With r2SCAN-D4/SMD//B3LYP-D4, we obtain for the conversion of HF and Si(OH)(OSiH3)(NHSiH3)2 to SiH3(NH2) and SiF(OH)(OSiH3)(NHSiH3) in an aqueous medium (undissociated molecules at 1 mol/L in pure water, no explicit solvent) (remark: checked against only a few measurements; the continuum hydrates HF too weakly) a reaction Gibbs energy ΔrG at 25 °C of -74.9 kJ/mol.
With DLPNO-CCSD(T)/CBS//B3LYP-D4 plus ωB97M-V/SMD solvation, we obtain for the conversion of H2O and Si(OH)(SiH3)2(OSiH3) to Si(OH)2(SiH3)(OSiH3) and SiH4 in an aqueous medium (undissociated molecules at 1 mol/L in pure water, no explicit solvent) (remark: checked against only a few measurements) a reaction Gibbs energy ΔrG at 25 °C of -123.3 kJ/mol.